DFT results

We ran r2SCAN on Bi2AlS4I (space group C2/m) (+2% biaxial strain in the (001) plane, other dimensions held) and found that its calculated band gap is 1.68 eV.
We ran r2SCAN on ThSi2-type yttrium disilicide (space group I4_1/amd) ((110) in-plane biaxial strain of -0.5%) and found that its average DOS within approximately ±0.2 eV of the Fermi level is 0.407 states/eV per atom, its energy relative to the unstrained structure is 0.500 meV/atom and its average in-plane stress (tensile positive) is -0.872 GPa.
We ran r2SCAN on CuFeSi (space group P6_3/mmc) (remark: not the ground state; doubtful) and found that its c11 is 146.2 GPa, its c12 is 239.2 GPa, its c13 is 41.59 GPa, its c33 is 316.1 GPa and its c44 is 5.33 GPa.
When TiCo6Ge5 (space group Cmmm) is calculated with SevenNet-l3i5 (machine-learned potential) (remark: doubtful: it relaxed to a cell whose proportions differ from the given one's by over 8%; without LO-TO splitting), the ω_max(Γ) is 304 cm⁻¹.
We ran r2SCAN on Ga2Ir2Cd (space group P4/mbm) (in the MgIr2Ga2 lattice) and found that its average DOS within approximately ±0.2 eV of the Fermi level is 0.239 states/eV per atom.
We ran HSE06 on ZnAuAs (space group F-43m) and found that its average DOS within approximately ±0.4 eV of the Fermi level is 0.210 states/eV per atom.
We ran r2SCAN+D3(BJ) on C11H20N2Te3 (space group P1) (remark: doubtful: it includes the strain energy of another functional's geometry) and found that its enthalpy of formation is -0.04 eV atom⁻¹.
When Al2Mo2Ti (space group P4/mbm) is calculated with r2SCAN, the average DOS within approximately ±0.2 eV of the Fermi level is 0.317 states/eV per atom, the GH is 114.6 GPa, the E_VRH is 282.6 GPa, the c11 is 307.4 GPa, the c12 is 113.4 GPa and the c13 is 107.6 GPa.
We ran GAM on alpha-tin selenide (space group Pnma) and found that its electron effective mass is 0.20 m₀.
When tantalum arsenide (space group I4_1md) (uniaxial strain ∥ [100]: +2%) is calculated with PET-OMat-S (machine-learned potential), the energy relative to the unstrained structure is 3.823 meV/atom and the uniaxial stress (tension positive) is 3.467 GPa.
We ran TPSS on NiAu (space group Pm-3m) and found that its calculated band gap is 0.00 eV.
When Mn4NbHf3 (space group Pmmm) is calculated with MACE-MPA-0 (machine-learned potential), the min. optical phonon freq. at Γ (imag. as negative) is 74.44 cm⁻¹.